Simulation summary

Task: estimate the r²SCAN+rVV10 result for BaAg6Cl12 (space group R-3).
Answer: Ag-4d N(E<sub>F</sub>) per eV per Ag atom 0.77, Ba-5d N(E<sub>F</sub>) per eV per Ba atom 0.041 and Cl-3p N(E<sub>F</sub>) per eV per Cl atom 0.62

Q: What does r²SCAN give for Cs2AlPu3O12 (space group R-3m)?
A: The hole effective mass m<sub>h</sub>* in the (001) plane is 31 m_0.

Task: estimate the HSE06 result for Fr3MnO4 (space group Imm2).
Answer: calculated E<sub>g</sub> 3.77 eV

Task: estimate the r²SCAN result for TiRhIr<sub>2</sub> (space group No. 123).
Answer: reflectivity at 450 nm 67 %, reflectivity at 550 nm 64 %, reflectivity at 633 nm 61 % and reflectivity at 650 nm 60 %